Calculated properties

baddeleyite-type hafnium oxide, Y-C pair (Y_Hf–C_O), charge +3, at a 3-fold site of O, C1 symmetry, local vibrational mode: the highest of 2, mainly a stretch of O-C / DFT (r2SCAN) (remark: its lab check passed, but had no case like this) / harmonic wavenumber: 1372 cm-1 / harmonic wavenumber (¹³C in place of ¹²C at the defect's C): 1336 cm-1 / harmonic wavenumber (¹⁸O in place of ¹⁶O at an O 1.29 Å from the defect's C): 1354 cm-1
hydroxylated (101) face of α-cristobalite SiO2 with 4.9 OH nm⁻² present as single silanols, band of the bend of CH bonded to two C and Ru (mixed with the C-C stretch of CH bonded to two C and Ru; the 3rd highest in wavenumber of 5 such; 2 modes per cell) at the reacting site after the step O-H* + RuCp2 → O-Ru(C5H5)* + CpH, A_cell = 1.6 nm² / r²SCAN+rVV10 (remark: such values missed their lab check in r2SCAN+rVV10; the product may have lower forms) / harmonic wavenumber (intensity-weighted mean): 1056 cm-1
zinc-blende indium phosphide (F-43m, no. 216), N dopant on a P site (N_P), charge 0, Td symmetry, local vibrational mode: the only one, 3-fold degenerate / PBEsol at r²SCAN's lattice / harmonic wavenumber (64-site cell, one k-point): 430 cm-1
pristine Ru(0001) slab, band of the C-C stretch of CH3 bonded to C (mixed with the rock of CH3 bonded to C; skeletal bend at S bonded to C and three Ru; one mode per cell) at the reacting site after the step EtSH → SEt* + H* (EtSH dissociates at a bond to H), A_cell = 1.0 nm² / DFT (PBEsol) (remark: such values missed their lab check in r2SCAN+rVV10; the product may have lower forms) / harmonic wavenumber: 1040 cm-1
(NH2 + H)/GaN(10-10) at full coverage (one NH2 atop each surface Ga, one H atop each surface N), band of the antisymmetric N-H stretch of weakly hydrogen-bonded NH2 bonded to Ga (6 modes per cell), A_cell = 1.0 nm² / rev-vdW-DF2 / harmonic wavenumber (intensity-weighted mean): 3405 cm-1
Ge(100)-(2×1) surface made up of H–Ge–Ge–SH dimers with all SH groups on one side of the row, band of the Ge-S stretch of SH bonded to Ge (mixed with the motion of the slab's own bonds; 4 modes per cell), A_cell = 1.3 nm² / rev-vdW-DF2 / harmonic wavenumber (intensity-weighted mean): 362 cm-1
alpha-alumina, C dopant on an O site (C_O), charge -1, C2 symmetry, local vibrational mode: the highest of 2 / DFT (r2SCAN) (remark: its lab check passed, but had no case like this) / harmonic wavenumber: 983 cm-1 / harmonic wavenumber (¹³C in place of ¹²C at the defect's C): 954 cm-1
gaseous WO2F⁻, singlet, anion of: fluorodioxotungsten / ωB97X-D3(BJ) / harmonic wavenumber (mode 1 of 6 in ascending order): 123 cm-1 / harmonic wavenumber (mode 2 of 6 in ascending order): 192 cm-1 / harmonic wavenumber (mode 3 of 6 in ascending order): 303 cm-1 / harmonic wavenumber (mode 4 of 6 in ascending order): 615 cm-1 / harmonic wavenumber (mode 5 of 6 in ascending order): 952 cm-1 / harmonic wavenumber (mode 6 of 6 in ascending order): 1016 cm-1
cuprite (cuprous oxide), H-vacancy pair (H_i–Va_O), charge +1, D2d but nearly Td symmetry, local vibrational mode: the 2nd highest of 2 / RPBE at r²SCAN's lattice (remark: the H fills the vacancy) / harmonic wavenumber (72-site cell, one k-point): 1294 cm-1
otherwise unpassivated Si(001)-2×1 surface, band of the bend of GeH bonded to three Si (2 modes per cell) at the reacting site before the step Cl* + H* → HCl(g) (at the two atoms of one dimer (Si-Cl and Ge-H)), A_cell = 2.4 nm² / rev-vdW-DF2 / harmonic wavenumber (intensity-weighted mean): 537 cm-1
sphalerite-type ZnS(110) with a 2:1 mix of molecular and dissociated (SH + H) H2S, totaling one molecule per surface Zn, band of the S-H stretch of SH2 bonded to Zn (the 4th highest in wavenumber of 6 such; one mode per cell), A_cell = 1.2 nm² / r²SCAN+rVV10 / harmonic wavenumber: 2298 cm-1 / anharmonic wavenumber (Morse estimate): 2123 cm-1 / harmonic wavenumber with D in place of H: 1653 cm-1
β-silicon nitride, Mg-C pair (Mg_Si–C_Si), charge -1, C1 symmetry, local vibrational mode: the highest of 3 found about its light atoms, mainly a stretch of N-C / DFT (r2SCAN) (remark: further local modes may be missing) / harmonic wavenumber: 1440 cm-1 / harmonic wavenumber (¹³C in place of ¹²C at the defect's C): 1408 cm-1 / harmonic wavenumber (¹⁵N in place of ¹⁴N at an N 1.32 Å from the defect's C): 1423 cm-1
gaseous PCl2, name: phosphorus dichloride / ωB97X-D3(BJ) / harmonic wavenumber (mode 1 of 3 in ascending order): 215 cm-1 / harmonic wavenumber (mode 2 of 3 in ascending order): 539 cm-1 / harmonic wavenumber (mode 3 of 3 in ascending order): 551 cm-1
HZO (Pc, no. 7), vacancy-Si pair (Va_Zr–Si_Hf), polar orthorhombic phase, Hf and Zr in alternate (001) planes, charge -4, C1 symmetry, local vibrational mode: the 4th highest of 4, mostly of atoms other than the defect's Si / DFT (r2SCAN) (remark: its lab check passed, but had no case like this; may lie within the host's longitudinal optical band) / harmonic wavenumber: 824 cm-1 / harmonic wavenumber (³⁰Si in place of ²⁸Si at the defect's Si): 820 cm-1
4H-SiC (P63mc), Cl on C's site next to interstitial H, 4H polytype, charge +1, C1 symmetry, local vibrational mode: the 3rd highest of 3, a bend or wag of H across its bond to Si / HSE06 at r²SCAN's lattice / harmonic wavenumber: 1302 cm-1
disilicon dinitride oxide (Cmc21, no. 36), N-on-O antisite defect (N_O), charge -1, Cs symmetry, local vibrational mode: the 2nd highest of 2, in a phonon gap / RPBE at r²SCAN's lattice (remark: its lab check passed, but had no case like this; may lie within the host's longitudinal optical band) / harmonic wavenumber: 796 cm-1